Computed values

| Formula | Space group | Case | Method | Remark | Result |
|---|---|---|---|---|---|
| 3-atom Mn cluster on hydroxylated monoclinic HfO$_{2}$($\bar{1}$11), with 2.3 terminal OH and 2.3 bridging OH per nm² | - | most stable isomer lying flat on the surface | r²SCAN+rVV10 | - | minimum intra-cluster Mn-Mn bond length 2.47 angstrom; shortest interatomic distance to O in the surface 2.05 angstrom; Bader net charge on the supported cluster (positive = electron-deficient) 0.92 e; μ$_{spin}$(cluster), Hirshfeld 4.9 μB; E$_{adh}$, frozen free-cluster reference (positive = bound) 3.71 eV |
| fluorinated wurtzite ZnO(10-10), with 11.9 F per nm² | - | band of the symmetric Zn-F stretch of F bonded to two Zn (4 modes per cell), in-plane cell area of 1.3 nm² | r²SCAN+rVV10 | such values missed their lab check in r2SCAN+rVV10 | harmonic wavenumber of the lowest mode in the band 407 cm^-1; highest harmonic frequency in the band 439 cm^-1 |
| AlSb (F-43m) with Se on 3.12% of the Sb sites (5.4×10²⁰ cm⁻³) | - | periodic array of neutral dopants, at the undoped r2SCAN+rVV10 lattice, no spin-orbit coupling | HSE06 on r²SCAN geometries | not checked against measurements | calculated band gap of the pristine host 1.739 eV |
| hydroxyl-terminated α-Al$_{2}$O$_{3}$(0001) (15.3 μ-OH/nm²) | - | band of the Si-O stretch of O bonded to two Al and Si (mixed with the bend of OH bonded to two Al; skeletal bend at Si bonded to three C and O; one mode per cell) at the reacting site before the step O-SiMe3* + Al2Me6 → O-Al2Me5* + SiMe4 (earlier: SiMe3(NMe2) binds at O-H and loses NMe2 as HNMe2), in-plane cell area of 1.4 nm² | r²SCAN+rVV10 | such values missed their lab check in r2SCAN+rVV10 | harmonic vibrational wavenumber ν̃ 938 cm^-1 |
| Ge(100)-(2×1), with one OH and one H on each dimer, and every OH on the same side of the row | - | band of the O-H stretch of OH bonded to Ge (one mode per cell) at the reacting site after the step O-H* + HfCl4 → O-HfCl3* + HCl, 1.3 nm² cell | rev-vdW-DF2 | not checked against measurements; the product may have lower forms | IR intensity per cell with the field normal to the surface 18 km/mol |
| a regular O atom (as a self-trapping site) near the interface of amorphous HfO2 on amorphous InGaZn4O7 | - | 3.7 Å into the amorphous HfO2 from interface 1, at a site bonded to 2 Hf | r2SCAN | one site in one model; a metastable level in HSE06; the glass itself may hold the carrier; the same calculation in HSE06 missed its lab check | E$_{t}$ − E$_{v}$ (+1/0), a-InGaZn$_{4}$O$_{7}$ 0.31 eV |
| amorphous In-Ga-Zn-O (In:Ga:Zn = 3:2:1) | - | Ga atom (bonded to 4 O; 2.57 Å from the defect) at interstitial H (charge -1; as a hydroxyl; nearest metals In at 2.6 Å, Ga at 2.6 Å, In at 2.6 Å, In at 2.6 Å and Ga at 2.9 Å) | r2SCAN | not checked against measurements; a learned potential made the glass; it may ionize in a larger cell; metals trap two of the electrons, and in HSE06 such forms are almost never as stable as charge +1; without the cell's charged background, about 0.2 eV higher per unit of positive charge; with the core hole its sign may differ | initial-state ΔBE(Ga 1s) vs. the Ga mean in the defect-free film 0.25 eV; change in the atom's initial-state Ga 1s binding energy on introducing the defect -0.20 eV |
| Ir | Fm$\bar{3}$m | randomly distributed substitutional Zn on Ir sites, mean over directions with stationary atoms, 5.8 defects for every 100 sites of the host lattice | PBEsol + Kubo-Greenwood | - | ρ$_{0}$ 23.4 μΩ·cm; concentration-normalised residual resistivity of the defects 4.1 μΩ cm per % of sites |
| monoclinic HfO$_{2}$(010) film contacted on both sides by Mo(110) | - | O atom (bonded to 4 Hf at 2.10 to 2.33 Å; 2.4 Å from the defect's centre; 4.1 Å into the monoclinic HfO2(010) from the electrode's outer plane) at H on O's site (1.8 Å into the monoclinic HfO2(010) from the electrode's outer plane) in a stack | LAK ΔSCF on r²SCAN geometries | atoms' shifts narrowly missed their lab check; one small model of the interface; atoms move off their sites; the shift's zero is unsure by a few tenths of an eV | BE(O 1s) − mean BE(O 1s in defect-free monoclinic HfO$_{2}$(010), 3–5.5 Å from the metal) 0.04 eV |
| cubic diamond (C) | - | lattice vacancy complexed with a substitutional O atom, net magnetization 0 μB (q = +2), 1 μB (q = +1) | DD-r²SCAN | may be a broken-symmetry spin state | E(2+/+) - E$_{VBM}$ 0.19 eV; E$_{CBM}$ - E(2+/+) 5.40 eV |
| Si-H bond of Si(SiH$_{3}$)$_{2}$(OH)-H, a model cluster for silicon, oxidized by aqueous H$_{2}$O$_{2}$ in the presence of F⁻ | - | 3 additional explicit water molecules, 1 M preassociated etchant, stepwise oxidation | r²SCAN-D4/SMD//B3LYP-D4 | this method missed its lab check; in ωB97M-V/SMD it lies below a neighboring minimum, so is no barrier from that side | Gibbs free energy difference ΔG at 25 °C of transition state 1 (Si-O formation accompanied by H transfer) with respect to the sum of the isolated reactants 40.0 kJ/mol |
| Ga$_{2}$O$_{3}$ (amorphous) | - | O atom (neighbours Ga at 1.79 Å (which has 4 O), Ga at 1.86 Å (5 O), Ga at 1.95 Å (5 O)), no defects, quench #8, broadening = 1 eV, energy calibrated to expt. ZnO peak | r²SCAN with a full core hole | not checked against measurements; a learned potential made the glass | σ$_{peak}$ (O K-edge absorption, 1st of 3 peaks) 0.98 Mb; O K-edge XAS peak cross-section (peak 2 of 3) 1.15 Mb; O K-edge absorption cross section at the 3rd of 3 peaks 0.41 Mb |
| unsaturated bond on a Si atom bonded to three other Si atoms, close to the interface of HfO$_{2}$ on Si(001) | - | 0.6 Å into the Si from interface 1, the upper (001) face of Si against HfO2, total charge +1, reaction: Si-H → bare Si + H in a nearby bond | HISS | one path at one site in one model; the same calculation in HSE06 missed its lab check | E$_{a}$,rev 1.12 eV |
| gaseous Si(NMe2)2(OMe) | - | name: bis(dimethylamido)(methoxo)silicon | G0W0@ωB97X-D3(BJ)//ωB97X-D3(BJ) | not checked against measurements | binding energy of occupied level 19, counted from the highest, with levels of like energy grouped 20.2 eV; binding energy of occupied level 20, counted from the highest, with levels of like energy grouped 20.8 eV; binding energy of occupied level 21, counted from the highest, with levels of like energy grouped 22.3 eV; binding energy of occupied level 22, counted from the highest, with levels of like energy grouped 22.9 eV; binding energy of occupied level 23, counted from the highest, with levels of like energy grouped 27.6 eV; binding energy of occupied level 24, counted from the highest, with levels of like energy grouped 30.8 eV |
| reaction AlCl* → Al* + Cl* on Al/Rh-terminated RhAl(110) precovered with 4.9 AlCl per nm² | - | in-plane cell area 1.01 nm² | harmonic transition-state theory on optB88-vdW//rev-vdW-DF2 | the same calculation in rev-vdW-DF2 missed its lab check on clean surfaces' barriers; the barrier may be too high, as the path starts above the reactants' lowest state; any barrier to entering the layer is left out | common logarithm of the reaction probability per surface collision from the gas phase at 300 °C, layer blocking not included 0.0 |
| Zn at the coincidence interface of Ir(111) with N-terminated TiN(111) | - | one solute atom per 1.02 nm², matched at 16:13 surface cells, rotated by 13.9°, TiN strained by 0.8% and 0.8% | r2SCAN | not checked against measurements; an idealized interface, with no sites tried inside the TiN | free-surface segregation energy of a substitutional solute in bulk iridium, segregated to the TiN fracture surface (negative if bound) -0.19 eV |
| GaAs | - | Ga-on-As antisite complexed with a Be-for-Ga substitution, charge -1, C3v symmetry, local vibrational mode: the highest of 2, 2-fold degenerate | r2SCAN | - | KE(defect Be)/KE(mode) 0.93; KE(As)/KE(mode) for As at 2.21 Å from defect Be (maximum over 3 such atoms) 0.02; proportion of the vibrational mode's kinetic energy carried by an As neighbour 2.21 Å away from the Be of the defect (2nd greatest share of 3 such neighbours) 0.02; kinetic energy distribution (KED) fraction for the 3rd most contributing of 3 As atoms located 2.21 Å from the defect Be 0.02 |
| bare In0.5Ga0.5As(110) | - | surface Ga atom (bonded to 3 As, and to O of the adsorbate; 0.4 Å below the adsorbate-free surface's top heavy atom) beside reacted H2O2 (split into OH (on As) and OH (on Ga)), coverage 0.69 per nm² | r²SCAN on r²SCAN+rVV10 geometries | the alloy is an ordered stand-in; other products may be lower | atoms-in-molecules (AIM) charge on Ga in the ground state 1.00 e; Bader charge on core-ionised Ga, counting the hole's positive charge 0.99 e |
| the reaction RuH2(PF3)* → RuH2* + PF3* on Al/Ru-terminated RuAl(110) | - | - | harmonic transition-state theory on r²SCAN+rVV10//rev-vdW-DF2 | the same calculation in rev-vdW-DF2 missed its lab check on barriers; a ligand is bound by another atom than usual; the saddle has no imaginary mode on a rigid slab; the energy of spin polarization is rev-vdW-DF2's; the slab's lower magnetic state isn't used | log10(k$_{1}$/s⁻¹), forward step, T = 200 °C 11.2; log10(k$_{1}$/s⁻¹), forward step, T = 300 °C 11.5; log10(k$_{1}$/s⁻¹), forward step, T = 400 °C 11.7 |
| rutile SnO2 | P42/mnm | Al on Sn's site next to Nb on Sn's site, in its lowest form at each charge | HSEsol | not checked against measurements | Ω$_{rel}$ at q = 0 -9.6 Å3; strain derivative of the formation energy in charge state 0 under tensile biaxial strain in the (001) plane 105 meV/%; formation energy change per unit tensile strain under [100] uniaxial stress, defect charge 0 21 meV/% |
| α-cristobalite SiO2(101) with 4.9 single silanols per nm² | - | band of the Si-O stretch of OH bonded to Hf and Si (one mode per cell) at the reacting site before the step O-HfCl3* + tBuOH → O-HfCl2(OtBu)* + HCl (earlier: HfCl4 binds at O-H and loses Cl as HCl), 1.6 nm² cell | PBEsol | - | average length of the stretching bonds 1.685 angstrom |
| Si | - | Li at an interstitial site complexed with a substitutional Au atom, net magnetization 3 μB (q = +1), 2 μB (q = 0) | r2SCAN | the spin is unsure; this method missed its lab check | E(+/0) - E$_{VBM}$ 0.09 eV; E$_{CBM}$ - E(+/0) 0.68 eV |
| P42/nmc tetragonal ZrO$_{2}$, Zn on 3.12% of cation sites, compensating O vacancies on 1.56% of O sites | - | polar-phase (111) in-plane lattice, ε$_{∥}$ = +2%, this phase in its lowest-energy epitaxial orientation, single quasirandom Zr$_{31}$ZnO$_{63}$ supercell | r²SCAN+rVV10 | this method missed its lab check; the tetragonal cell is distorted, and is tetragonal only on average | relative energy with respect to the ferroelectric Pca2_1 film 0.2 meV per formula unit |
| Nb adatom on free-standing O-doped 1H-WSe$_{2}$ monolayer (one upper-face Se replaced by O) | - | - | rev-vdW-DF2 on r²SCAN+rVV10 geometries | not checked against measurements; the highest hop lies on one face, not in the crossing; assumes that the spin changes freely; at its deepest site the atom has taken the place of one W, which it pushed off; a lower state that displaces an atom of the sheet isn't counted | energy barrier for passing through the monolayer from its lowest-energy site 1.72 eV |